Calculated properties

According to PBEsol ΔSCF on r²SCAN+rVV10 geometries, a surface Ir atom (bonded to 9 Ir, and to N of the adsorbate; 0.1 Å above the adsorbate-free surface's top heavy atom; one of 2 alike) beside the adsorbed product of the step Ti(NMe2)4 → Ti(NMe2)3* + NMe2* on adsorbate-free Ir (111) facet (0.98 nm⁻² coverage) (remark: its lab check passed, but had no case like this; the product may have lower forms) has an Ir 4f7/2 BE (vs. E_F, one-point calibration to experiment) of 60.55 eV and an Ir 4f7/2 binding energy shift relative to the substrate peak of -0.26 eV.
At the G0W0@ωB97X-D3(BJ)//ωB97X-D3(BJ) level, gaseous BMe3(NCMe) (name: (acetonitrile)trimethylboron) shows an ionization energy of occupied level 7, counted from the highest, degenerate levels grouped of 17.1 eV, an ionization energy of occupied level 8, counted from the highest, degenerate levels grouped of 17.4 eV and an ionization energy of occupied level 9, counted from the highest, degenerate levels grouped of 18.8 eV.
At the PBE0-D3(BJ)/SMD//B3LYP-D4 level, the oxidation of Si(OH)F2-CH2SiH3 at its Si-C bond by HO2⁻ ion in water (cluster model of SiC or SiCO) (1 M etchant, +3 explicit H2O, multi-step oxidation) (remark: this method missed its lab check) shows a relative Gibbs energy of the pre-reactive complex (25 °C, separated reactants as zero) of -26.1 kJ mol⁻¹, a Gibbs free energy of the first transition state (Si-O bond formation) relative to the separated reactants at 25 °C of 18.3 kJ mol⁻¹, a G(adduct intermediate) − G(separated reactants) at 25 °C of -14.1 kJ mol⁻¹, a Gibbs energy of the second transition state relative to the separated reactants (C-O forms, Si-C breaks and O-O breaks, 25 °C) of 72.4 kJ/mol and a relative Gibbs energy of the post-reaction complex (25 °C, separated reactants as zero) of -333.7 kJ mol⁻¹.
At the r²SCAN on HSE06 geometries level, an Ag_Ga center in wurtzite GaN (charge -1, spin 1/2, about C3v symmetry, nucleus: Ag with 4 N at 2.14 to 2.20 Å, part of the defect, 2.14 Å from the atom with the most spin) (remark: transition-metal guests' couplings missed their lab check; the orbital term is left out, and may be large) shows an a_iso(¹⁰⁷Ag) of 68.9 MHz and an axial component b of the ¹⁰⁷Ag hyperfine tensor (A_∥ = A_iso + 2b) of -26.0 MHz.